First-principles data

reaction dmbd* → CH3C(CH)C(CH2)CH3* + H* on Ru(10-15), dmbd: 2,3-dimethylbutadiene by rev-vdW-DF2 (remark: this method missed its lab check) → activation barrier from the adsorbed reactant 0.86 eV, energy of the transition state relative to the gas-phase reactant -2.31 eV
reaction Mo(CH2CHCH2)Cp(CO)* → Mo(CH2CHCH2)(CO)* + (Cp)* on Mo(321) by rev-vdW-DF2 (remark: this method missed its lab check; the saddle is mainly another motion than the bond's breaking) → activation barrier from the adsorbed reactant 0.20 eV